Computed values

β-Si3N4 (P6_3/m, No. 176), C(i), net magnetization 1 μB (q = -3), 0 μB (q = -4), metastable geometry for q = -3 by DFT-r2SCAN (remark: one charge is never the lowest (negative U); the same atoms are lower as another defect; an unsure charge correction; such barriers missed their lab check, and real ones can be far lower) -> Eb,n (classical, CC diagram, q = -3 before capture) 0.00 eV, Marcus barrier for conduction-band electron capture by the -3 charge state 0.01 eV, nonradiative hole capture barrier in the Marcus approximation, charge state -4 before capture 0.88 eV
diamond-cubic Ge (Fd-3m, No. 227), Ge(i), net magnetization 0 μB (q = +2), 1 μB (q = +1) by DFT-HSE06 (remark: one charge is never the lowest (negative U); one vibration describes it poorly; such barriers missed their lab check, and real ones can be far lower) -> classical h⁺ capture barrier (CCD curve crossing, q_initial = +1) 0.06 eV
InGaZnO4 (P2/m), vacancy of In next to a vacancy of O, with its cations ordered, on the In site with 6 O neighbours at a mean 2.19 Å and the O site with 3 In + 1 Zn neighbours at a mean 2.12 Å, net spin 1 μB at charge +2 and 2 μB at charge +1, in a metastable form at charge +1 by DD-r²SCAN (remark: one charge is never the lowest (negative U); such barriers missed their lab check, and real ones can be far lower) -> classical h⁺ capture barrier (CCD curve crossing, q_initial = +1) 1.59 eV
diamond cubic Si (Fd-3m), Au on Si's site next to In on Si's site, net spin 1 μB at charge +1 and 2 μB at charge 0 by DD-r²SCAN (remark: the spin is unsure; from an extrapolated curve; such barriers missed their lab check, and real ones can be far lower) -> classical h⁺ capture barrier (CCD curve crossing, q_initial = 0) 0.19 eV
zinc-blende Si0.5Ge0.5, B(i), chemically ordered alloy, total spin moment of 1 μ_B in the 0 charge state and 0 μ_B in the -1 charge state, with the -1 state in a metastable geometry by HISS (remark: one charge is never the lowest (negative U); a lower electronic state was found; such barriers missed their lab check, and real ones can be far lower) -> Eb,n (classical, CC diagram, q = 0 before capture) 0.03 eV, Marcus barrier for conduction-band electron capture by the 0 charge state 0.02 eV
wurtzite GaN (P6_3mc, No. 186), v(N)–Li(Ga) center, net magnetization 1 μB (q = 0), 0 μB (q = -1), metastable geometry for q = -1 by DD-r²SCAN (remark: one charge is never the lowest (negative U); from an extrapolated curve; such barriers missed their lab check, and real ones can be far lower) -> classical h⁺ capture barrier (CCD curve crossing, q_initial = -1) 0.12 eV
4H-SiC (P63mc), Ca on Si's site, on the quasi-cubic site of Si, net spin 1 μB at charge -1 and 0 μB at charge -2 by DFT-HSE06 (remark: such barriers missed their lab check, and real ones can be far lower) -> Eb,n (classical, CC diagram, q = -1 before capture) 0.72 eV, Marcus barrier for conduction-band electron capture by the -1 charge state 0.78 eV, nonradiative hole capture barrier in the Marcus approximation, charge state -2 before capture 0.74 eV
monoclinic Ga2O3, Ni(Ga), Ga site surrounded by 6 O atoms averaging 2.00 Å away, m_tot(q = +1) = 0 μB, m_tot(q = 0) = 1 μB by DFT-r2SCAN (remark: the host also self-traps holes; such barriers missed their lab check, and real ones can be far lower) -> classical h⁺ capture barrier (CCD curve crossing, q_initial = 0) 0.00 eV, nonradiative hole capture barrier in the Marcus approximation, charge state 0 before capture 0.00 eV
low quartz (SiO2), O(i), net magnetization 1 μB (q = +1), 0 μB (q = 0), metastable geometry for q = +1 by DD-r²SCAN (remark: such barriers missed their lab check, and real ones can be far lower) -> classical h⁺ capture barrier (CCD curve crossing, q_initial = 0) 0.11 eV, nonradiative hole capture barrier in the Marcus approximation, charge state 0 before capture 0.07 eV
monoclinic HfO2 (P21/c), P on O's site, on the O site with 4 Hf neighbours at a mean 2.20 Å, net spin 0 μB at charge +3 and 1 μB at charge +2, in a metastable form at charge +2 by HISS (remark: it has rearranged away from the named sites; one charge is never the lowest (negative U); from an extrapolated curve; such barriers missed their lab check, and real ones can be far lower) -> Eb,n (classical, CC diagram, q = +3 before capture) 0.03 eV
corundum (Al2O3), Pd(Al), net magnetization 1 μB (q = -2), 0 μB (q = -3) by DFT-r2SCAN (remark: such barriers missed their lab check, and real ones can be far lower) -> Eb,n (classical, CC diagram, q = -2 before capture) 0.03 eV, Marcus barrier for conduction-band electron capture by the -2 charge state 0.01 eV
monoclinic ZrO2 (P21/c), S on O's site, on the O site with 3 Zr neighbours at a mean 2.09 Å, net spin 0 μB at charge +6 and 1 μB at charge +5, in a metastable form at charge +6 by HISS (remark: it has rearranged away from the named sites; one charge is never the lowest (negative U); an unsure charge correction; one vibration describes it poorly; the host also self-traps holes; such barriers missed their lab check, and real ones can be far lower) -> classical h⁺ capture barrier (CCD curve crossing, q_initial = +5) 0.37 eV, nonradiative hole capture barrier in the Marcus approximation, charge state +5 before capture 0.00 eV
HfSiO4 (I4_1/amd, No. 141), v(Si), net magnetization 3 μB (q = +1), 2 μB (q = 0) by DD-r²SCAN (remark: the same atoms are lower as another defect; the spin is unsure; a real capture probably passes through an excited state; from an extrapolated curve; such barriers missed their lab check, and real ones can be far lower) -> classical h⁺ capture barrier (CCD curve crossing, q_initial = 0) 0.12 eV
wurtzite ZnO (P6_3mc, No. 186), N(O), net magnetization 2 μB (q = +1), 1 μB (q = 0) by DFT-r2SCAN (remark: one charge is never the lowest (negative U); one charge would lose its carrier to a band; such barriers missed their lab check, and real ones can be far lower) -> classical h⁺ capture barrier (CCD curve crossing, q_initial = 0) 0.13 eV
sinoite (Si2N2O), v(N), net magnetization 0 μB (q = +3), 1 μB (q = +2) by DFT-r2SCAN (remark: the same atoms are lower as another defect; one charge is never the lowest (negative U); one vibration describes it poorly; such barriers missed their lab check, and real ones can be far lower) -> classical h⁺ capture barrier (CCD curve crossing, q_initial = +2) 0.68 eV
cubic GaAs, Pt(Ga), net magnetization 2 μB (q = +1), 3 μB (q = 0) by DFT-HSE06 (remark: the spin is unsure; from an extrapolated curve; such barriers missed their lab check, and real ones can be far lower) -> classical h⁺ capture barrier (CCD curve crossing, q_initial = 0) 0.04 eV
wurtzite AlN, v(Al)–Y(Al) center, net magnetization 2 μB (q = -1), 1 μB (q = -2), metastable geometry for q = -2 by DFT-r2SCAN (remark: from an extrapolated curve; such barriers missed their lab check, and real ones can be far lower) -> classical h⁺ capture barrier (CCD curve crossing, q_initial = -2) 1.61 eV